Simulation summary

1. rock salt BaS: diffusion Monte Carlo on cohesion (with LDA's fixed nodes) E_coh (DMC) 4.82 eV/atom; vs measured: cohesive energy = 214.6 kcal/mol (rock salt)
2. rhombohedral HgNiO2 (space group #166): r2SCAN+U G 27 GPa, E-modulus 75 GPa
3. cubic Zr3V3C (space group #227): DFT-PBEsol G 49 GPa, E-modulus 133 GPa
4. monoclinic FeSc2RuTe6 (space group #7): r2SCAN+rVV10 density ρ 6.53 g/cm3, ΔE vs. competing phases 262 meV per atom, cohesive energy (E_coh) 4.11 eV/atom, electronic density of states at the Fermi level N(EF) 0.44 per eV per atom
5. tetragonal Li2CuScN2 (space group #115): DFT-PBEsol total magnetic moment per atom 0.0 μ_B/atom
6. BiSc3Te6 (space group Pm): r2SCAN+rVV10 enthalpy of formation -1.1 eV/atom
7. (110) tetragonal CuNbPtS4 surface (space group #82): DFT-r2SCAN specific surface energy 0.4 J m⁻²
8. orthorhombic La3RuIn (space group #62): DFT-r2SCAN K0 46 GPa